ZnSnBr6, sheet
functional: hybrid DFT (HSE06)
calculated direct band gap: 3.231 eV

M'-type YTaO4, +6.75% shear strain between [010] and [100]
functional: DFT (PBE)
energy relative to the unstrained structure: 11.35 meV/atom
σ_shear: 4.210 GPa

tetragonal Co3Pt2Ni2 in I4/mmm
functional: DFT (r2SCAN)
magnetic moment per atom: 1.13 μ_B/atom

monoclinic ordered Cd0.25Mg0.75O in Cm, +5.4% shear strain between [010] and [001]
functional: DFT (PBE)
energy relative to the unstrained structure: 4.432 meV/atom
σ_shear: 1.972 GPa